compound; symmetry; functional; electronic density of states near the Fermi level (within about 0.4 eV) [states/eV per atom]
Al3Pd2Ba; P6/mmm; vdW-DF-C09; 0.609